{"formula": "added Pb atom in a-InGaZnO4", "case": "total cell charge +3, mean over cells of the lowest-energy site", "xc": "DFT (r2SCAN)", "remark": "this method missed its lab check; a learned potential made the glass", "nearest-neighbor distance of Pb [Å]": 2.17}
{"formula": "an extra Pb atom in amorphous Si3N4", "case": "charge 0, mean over cells' lowest sites", "xc": "DFT (r2SCAN)", "remark": "this method missed its lab check; a learned potential made the glass; the guest binds to a flaw of the glass in some cells", "nearest-neighbor distance of Pb [Å]": 2.37}
{"formula": "silicon", "sg": "No. 227", "case": "Pb dopant on the Si lattice site at the Shockley partial with 90° between its line and Burgers vector, Burgers vector 1/6⟨112⟩, line along ⟨110⟩, glide plane (111), core structure: glide set, with the double-period reconstruction, one defect per 15.4 Å of line", "xc": "DFT (r2SCAN)", "Pb nearest-neighbour distance at the dislocation core (q = 0) [Å]": 2.61, "Löwdin Q(Pb), core site, charge state 0 [e]": 0.08, "distance of the lowest-energy site from the dislocation core centre, charge state 0 [Å]": 4.1, "excess Voronoi volume of its most stable site in the clean dislocation core, for charge state 0 [%]": 6.6}